Computed values

With DFT (r2SCAN), we obtain for a (311)-oriented surface of SrIr$_2$ (Fd-3m, #227) (outermost layer half a plane of Ir, subsurface Sr) a tensile surface stress averaged over directions of 1.2 N/m. With r²SCAN+rVV10, we obtain for the (10-10) surface of Bi2In2Te5 (P-3m1) (ending in BiTe2 over In2Te) a work function of 4.51 eV. Calculations on F replacing Se (F$_{\mathrm{Se}}$) in BaHgSe$_2$ (Pmc2$_1$, #26) (site 2b at 0.5 0.02 0.28) with hybrid DFT (HSE06) yield a transition level above valence band (+1/-1) of 1.18 eV and a transition level below conduction band (+1/-1) of 0.38 eV. With r²SCAN+rVV10 with HSE06 band edges, we obtain for a missing Sb atom (v$_{\mathrm{Sb}}$) in Sb$_2$Se$_3$ (C2/m, #12) (site 4i at 0.11 0 0.45, in the growth that favours it most) a formation energy with Fermi level at valence band top (charge +1) of 0.66 eV, a formation energy with Fermi level at valence band top (charge -1) of 1.26 eV and a formation energy with Fermi level at valence band top (charge -3) of 1.45 eV.